DFT results

r2SCAN on r2SCAN+rVV10 geometries run on isolated slab with 3 metal-atom layers built from bulk P21/c HfO2 in the (111) orientation, with 4 × (O replaced by 2 F) on each face per 49 Å² cell (remark: not checked against measurements) finished: E_surf (mean of both faces, relative to the crystal and free HF and H2O at 0 K) = -0.85 J m-2, ΔE vs. bulk m-phase (P21/c) and free HF and H2O at 0 K = -429.4 meV per cation, E(products) − E(reactants) per O replaced by 2 F when the clean slab reacts with HF and liberates H2O = -1.757 eV, absolute vacuum-level difference between the two surfaces = 0.00 eV